Calculated properties

Q: What does PET-OMat-S (machine-learned potential) give for MoP2 in C2/m (+1.2% uniaxial strain along [001])?
A: The average volume per atom is 14.8 Å³ per atom.

Q: What does EAM (force field) give for the Ta-W-Mo compound TaW5Mo4 in No. 123 (under biaxial strain of +1.5% in the (001) plane)?
A: The average volume per atom is 16.3 Å³ per atom.

Q: What does PET-OMat-S (machine-learned potential) give for Hf2Zr5C3N4 in R3m (at 4 GPa)?
A: The average volume per atom is 12.2 Å³ per atom.

Q: What does r²SCAN give for MgTaRuCu in P42/mmc?
A: The average volume per atom is 15.0 Å³ per atom.

Task: estimate the HSE06 result for the Hg-Fe-Rh-Al compound HgFeRh4Al2 in No. 123.
Answer: average volume per atom 14.2 Å³ per atom

Q: What does WC give for the Ba-Li-In compound Ba2Li6In in No. 164?
A: The average volume per atom is 28.0 Å³ per atom.

Q: What does HSE06+D3 give for TiBr2Cl in No. 38 (under biaxial strain of +1% in the (100) plane)?
A: The average volume per atom is 28.9 Å³ per atom.

Task: estimate the PBEsol result for Pb4CdTe5 in I4/mmm (+1% biaxial strain in the (001) plane).
Answer: average volume per atom 32.8 Å³ per atom

Q: What does PET-OMat-S (machine-learned potential) give for SnPb2TeO4Br2 in Amm2 (-1.2% biaxial strain in the (100) plane)?
A: The average volume per atom is 20.7 Å³ per atom.

Task: estimate the HSE06 result for Mg2SiGeO6 in No. 12.
Answer: average volume per atom 8.6 Å³ per atom

Task: estimate the r²SCAN result for VPt4Si5 (vanadium platinum silicide) in No. 156.
Answer: average volume per atom 16.1 Å³ per atom

Q: What does r²SCAN give for Sr2AlTaO6 in P4/mmm (started as P4/mmm (form 1))?
A: The average volume per atom is 12.0 Å³ per atom.